[DFT (r2SCAN)] Zn on the Al site at the (112)[1-10] symmetric tilt grain boundary in θ-CuAl2, substituting for Al 1.1 Å from the boundary plane, one solute atom per 0.83 nm² (remark: not checked against measurements): segregation energy from a substitutional site in bulk CuAl2 (negative if bound) = -0.25 eV
[DFT (r2SCAN)] S substituting for Cu at the coincidence interface of Al-terminated θ-CuAl2(001) with O-terminated α-quartz SiO2(0001), one solute atom per 1.08 nm², matched at 3:5 surface cells, rotated by 15°, SiO2 strained by 3.5% and -0.4% (remark: not checked against measurements; an idealized interface, with no sites tried inside the SiO2; the partner has distorted; the solute relaxes over 1 Å off that site): segregation energy from a substitutional site in bulk CuAl2 (negative if bound) (most stable site) = -2.39 eV
[DFT (r2SCAN)] S substituting for Cu at the coincidence interface of Al-terminated θ-CuAl2(001) with TiN(001), one solute atom per 0.72 nm², matched at 1:4 surface cells, rotated by 0°, TiN strained by 0.3% and 0.3% (remark: not checked against measurements; an idealized interface, with no sites tried inside the TiN; the solute relaxes over 1 Å off that site): segregation energy from a substitutional site in bulk CuAl2 (negative if bound) (most stable site) = -0.70 eV